r2SCAN-D4//ωB97X-D3(BJ) gives the gas-phase addition Nb((CH$_{3}$)$_{3}$CN)(N(CH$_{3}$)$_{2}$)3 + SiH$_{2}$Cl$_{2}$ → Nb(SiH$_{2}$ClNC(CH$_{3}$)$_{3}$)(N(CH$_{3}$)$_{2}$)3Cl (remark: not checked against measurements; a far lower saddle may exist) a singlet TS enthalpy relative to isolated reactants (T = 298 K) of -11.8 kJ/mol.